DFT results

At the WC level, Pt2CuIn (space group Pmmm) (remark: doubtful: it includes the strain energy of another functional's geometry) shows an energy relative to the I4/mmm structure of 40.61 meV/atom.
According to BEEF-vdW, In (space group Cmcm) (remark: doubtful: it includes the strain energy of another functional's geometry) has an energy relative to the I4/mmm structure of -0.36 meV/atom.
According to DFT (PBEsol), BaMg2As2 (space group Fddd) has an energy relative to the I4/mmm structure of 41.26 meV/atom.
According to r2SCAN meta-GGA, BaMg2Sb2 (space group P-3m1) has an energy relative to the I4/mmm structure of -42.82 meV/atom.